Computed values

formula; symmetry; system; functional; remark; result
Sc2NiAl8; P4/mmm; -; r2SCAN; -; magnetization M 0.0 μB/atom
SnGeTeS; No. 160; (11-20) surface; r2SCAN; -; surface energy 0.3 J/m²
GdIn7Se19S; No. 4; -; r2SCAN+rVV10; -; volume 28 Å^3/atom
Al2GeTe2; No. 156; neutral Te monovacancy (V_Te), under tellurium-rich conditions; r2SCAN+rVV10; -; ΔE_f 3.1 eV
Ba7Ru8O32; No. 81; -; r2SCAN; -; "crystal density 4.73 g/cm^3; decomposition energy ΔE_d (compound minus competing phases) 30 meV/atom; density of states at the Fermi energy 0.36 per eV per atom"
WPtZn; No. 216; -; r2SCAN; -; magnetization M 0.0 μB/atom
Sr4AgO4(O2); No. 15; -; r2SCAN; -; bulk modulus B_0 80 GPa
MoSi6PSe8S8; P1; -; r2SCAN+rVV10; -; "crystal density 3.35 g/cm^3; cohesive energy of the solid 4.01 eV/atom"
Pr(SeH)Se; P63/m; -; r2SCAN; 4f moments left out; magnetization M 0.0 μB/atom
K2Ru3CuP4; No. 115; -; r2SCAN; -; bulk modulus B_0 53 GPa
TaNF2; No. 63; -; r2SCAN+rVV10; -; volume 13 Å^3/atom
Sr2ThIr8PbGe6Si2; No. 123; -; r2SCAN; -; "elastic shear modulus 76 GPa; Young's modulus of elasticity 190 GPa"